Calculated properties

FeCoSn2 [P2/m] was studied in r²SCAN, where its compression modulus equals 107 GPa.
Within r²SCAN, Nb6IrSb [Pm-3, #200] is found to have a DOS(EF) of 1.11 per eV per atom.
YScS2 [R3m, #160] was studied in r²SCAN, where its ħω_p (intraband, unscreened) equals 1.84 eV, its lowest unscreened intraband plasma energy over electric-field directions equals 1.44 eV, its position of the lowest plasmon resonance equals 18.63 eV, its −Re(ε)/Im(ε) at a wavelength of 633 nm equals 1.0, its percentage of solar radiation absorbed by an opaque slab equals 45 % and its luminous transmittance T_lum for a 10 nm thin film equals 62 %.
Within r2SCAN+U, Mn2FeAlO6 [P1] is found to have a pressure coefficient of the band gap dE_g/dP of -9.1 meV/GPa, a calculated dE_g/d ln V of 1.77 eV, a calculated volume deformation potential of the minimum direct band gap of 1.90 eV, a d ln μ/d ln V of the magnetic moment μ of 0.27 and a bulk modulus of 195 GPa.
Within r2SCAN + SOC, Tl3CaCd2F9 [P-3m1, #164] is found to have a r2SCAN-calculated gap including spin-orbit effects of 4.48 eV.
La3MgPt2AuIn2 [Amm2, #38] was studied in r²SCAN, where its CIELAB lightness L* equals 78, its a* value equals -3, its CIELAB b* (+ yellow, − blue) equals 6 and its colour coordinate C* (CIELAB) equals 7.
Within r²SCAN, YFe2Si2B [P4/mmm, #123] is found to have an optical dielectric constant (real part, 633 nm) of 2.7 and an ε2 at 633 nm of 17.
Within r²SCAN, Y3Mg2 [R-3c] is found to have a ρλ product along the least favorable axis of 27.3 ×10⁻¹⁶ Ω m² and a current spin polarization of 4 %.
CsBiSnSe4 [P21/m] was studied in r2SCAN+rVV10, where its mean net atomic charge of Cs from Bader analysis equals 0.82 e, its mean net atomic charge of Bi from Bader analysis equals 1.19 e, its mean net atomic charge of Sn from Bader analysis equals 1.26 e and its mean net atomic charge of Se from Bader analysis equals -0.82 e.
Within r²SCAN, MgNi6Ge6 [P6/mmm, #191] is found to have a calculated electronic band gap of 0.00 eV.
CeZr7O16 [P1] was studied in r²SCAN, where its E_hull equals 31 meV/atom, its cohesive energy Ec equals 7.43 eV atom⁻¹ and its density equals 5.89 g/cm^3.
Within r²SCAN, Ca2NiSi [Amm2, #38] is found to have an interband part of Im ε(ω) at a photon energy of 3 eV of 8.3 and an interband part of Im ε(ω) at a photon energy of 5 eV of 5.4.
Within HSE06, MgZnSe2 [Pnma, #62] is found to have a calculated electronic band gap of 3.13 eV.
La3Co2Ni4 [C2/m, #12] was studied in r²SCAN, where its modulus of elasticity in shear equals 29.4 GPa, its modulus of elasticity equals 79.2 GPa, its Poisson's ratio equals 0.35, its density equals 7.30 g/cm^3, its bulk modulus equals 85.6 GPa and its universal anisotropy equals 0.25.
LiTlMoCl6 [C2, #5] was studied in r2SCAN+U+rVV10, where its average electron effective mass equals 2.10 m_e.
Sr2H3B5O11 [C2] was studied in r²SCAN, where its electron effective mass at 22° from [101] equals 0.53 m_e, its electron effective mass along b equals 0.57 m_e and its electron effective mass at 9° from [10−1] equals 0.64 m_e.